Simulation summary

Compound, Space group, experiment, Functional, Result
rhombohedral Pt₉Ag₁₇Ge, #160, -, r²SCAN, density 13.71 g/cm³; energy above competing phases 38 meV/atom; cohesive energy 3.90 eV/atom; states at Fermi level 0.34 per eV per atom
rhombohedral BiSb₃Te₆, #160, -, r2SCAN+rVV10, density 6.66 g/cm³; energy above competing phases -3 meV/atom; cohesive energy 2.76 eV/atom
tetragonal Hf₅MoSi₄, #83, -, r²SCAN, density 10.60 g/cm³; energy above competing phases 7 meV/atom; cohesive energy 6.43 eV/atom; states at Fermi level 0.37 per eV per atom
tetragonal K₂Pt₄As₂P, #119, -, r²SCAN, density 9.79 g/cm³; energy above competing phases 145 meV/atom; cohesive energy 4.21 eV/atom; states at Fermi level 0.23 per eV per atom
orthorhombic V₆SiC₄, #63, -, r²SCAN, density 5.67 g/cm³; energy above competing phases 43 meV/atom; cohesive energy 6.36 eV/atom; states at Fermi level 0.51 per eV per atom
cubic Sc₃SbTe₃, #214, -, r²SCAN, density 5.23 g/cm³; energy above competing phases 7 meV/atom; cohesive energy 4.41 eV/atom; states at Fermi level 0.04 per eV per atom
ilmenite-type TiSnO₃, #148, -, r2SCAN+rVV10, density 4.69 g/cm³; energy above competing phases 27 meV/atom; cohesive energy 5.97 eV/atom
PbSi7, P-43m, -, r²SCAN, density 3.79 g/cm³; energy above competing phases 170 meV/atom; cohesive energy 4.27 eV/atom; states at Fermi level 0.02 per eV per atom
orthorhombic IrZnIn, #62, -, r²SCAN, density 12.38 g/cm³; energy above competing phases 75 meV/atom; cohesive energy 3.87 eV/atom; states at Fermi level 0.37 per eV per atom
cubic HfPtZn₂, #225, -, r²SCAN, density 13.69 g/cm³; cohesive energy 4.28 eV/atom; states at Fermi level 0.308 per eV per atom
ScMg2Cu, Cmcm, -, r²SCAN, density 3.32 g/cm³; energy above competing phases 36 meV/atom; cohesive energy 2.94 eV/atom; states at Fermi level 0.66 per eV per atom
monoclinic Ba₂Ca₂P₃, #12, -, r2SCAN+rVV10, density 3.51 g/cm³; energy above competing phases 36 meV/atom; cohesive energy 4.08 eV/atom
orthorhombic MgBe₂Se₃, #36, -, r2SCAN+rVV10, density 3.92 g/cm³; energy above competing phases 37 meV/atom; cohesive energy 4.03 eV/atom
tetragonal MgZrPt₆, #123, -, r²SCAN, density 17.01 g/cm³; energy above competing phases -13 meV/atom; cohesive energy 6.09 eV/atom; states at Fermi level 0.68 per eV per atom
monoclinic Mn₉Co₈CdAl₁₈, #12, -, r²SCAN, density 5.59 g/cm³; energy above competing phases 71 meV/atom; cohesive energy 4.02 eV/atom; states at Fermi level 0.38 per eV per atom
zinc-blende InAs, #216, "density 5.667 g/cm³ (cubic, 300 K), cohesive energy 2.82 eV per atom (enthalpy of atomisation)", r2SCAN+rVV10, density 5.60 g/cm³; energy above competing phases -274 meV/atom; cohesive energy 3.21 eV/atom